{"compound": "NbRu3", "space_group": "P63/mmc, #194", "method": "rVV10", "energy of formation [eV per atom]": -0.11}